Computed values

Within LAK on r²SCAN geometries, an O atom (bonded to 1 In and 2 Zn; 3.40 Å from the defect) at an O vacancy holding one H (charge +1; as H on metal; the missing O was bonded to 2 In and 2 Zn; nearest metals Zn at 2.0 Å, Zn at 2.1 Å, In at 2.1 Å, In at 2.4 Å and Zn at 3.4 Å) in amorphous oxide of In and Zn in the atomic ratio 1:2 (remark: such values missed their lab check; a learned potential made the glass) is found to have a ¹⁷O quadrupole coupling constant (C_Q) of 4.57 MHz.

Within B2GP-PLYP-D3(BJ)//ωB97X-D3(BJ), the gas-phase dissociative electron attachment e⁻ + OSiMe3 → SiMe3 + O⁻ (parent molecule: trimethylsiloxyl radical) (remark: not checked against measurements) is found to have a 0 K thermochemical threshold energy of 3.48 eV.

Ti at the Σ17 (530)[001] symmetric tilt boundary in bcc Mo (A = 0.87 nm² per solute) was studied in RPBE (remark: only its sign in r2SCAN was checked against measurements), where its free-surface minus interface segregation energy per solute atom (Rice-Wang, negative = embrittling), with the most stable site on either fracture surface equals -0.33 eV.

the gas-phase reaction VEt4 + NH3 → VEt3(NH2) + C2H6 was studied in ωB97M(2)//PBE0-D3(BJ) (remark: not checked against measurements), where its heat of reaction at 298 K (ΔH, negative if exothermic) equals -114.5 kJ/mol.

The band of the symmetric C-H stretch of CH3 bonded to N (the lower in wavenumber of 2 such; 3 modes per cell) at the reacting site after the step Hf(NEtMe)4 → Hf(NEtMe)3* + NEtMe* on bare Si(100), with buckled dimers (p(2×2)) (1.2 nm² cell) was studied in rev-vdW-DF2 (remark: the product may have lower forms), where its intensity-weighted centroid of the harmonic frequencies equals 2856 cm⁻¹.

N on Ge's site in zinc-blende GeSi (F-43m) was studied in hybrid DFT (HSE06) (remark: a charge may not be stable; this method missed its lab check), where its (+1/0) donor level above the valence band equals 0.07 eV and its (+1/0) donor level below the conduction band equals 1.02 eV.

a shorted MIM capacitor with a wurtzite ZnO(0001) dielectric and Pt(111) electrodes (monodomain ferroelectric 8 cation layers thick, fcc Pt constrained to its in-plane lattice, abrupt interfaces) was studied in spin-polarized r²SCAN+rVV10 on geometries relaxed without spin (remark: the same calculation in HSE06 missed its lab check; carriers spilled into the film in r2SCAN+rVV10, so barriers and fields reflect a pinned band edge, not the interface), where its Φn (P pointing away from the interface) equals -0.12 eV, its electron Schottky barrier height with polarization pointing toward the interface equals 0.52 eV, its hole barrier Φh at the interface with negative bound polarization charge equals 1.31 eV and its Φp (P pointing toward the interface) equals 0.67 eV.

Within r²SCAN+rVV10, Y-doped wurtzite Al₀.₈₃Sc₀.₁₇N with Y on 12.5% of cation sites (stress-free, Al₃₄Sc₈Y₆N₄₈ SQS supercell, one configuration) (remark: this method missed its lab check) is found to have an ordinary component of the high-frequency dielectric tensor, E ⊥ c of 4.96 and a high-frequency dielectric constant parallel to the c axis of 5.16.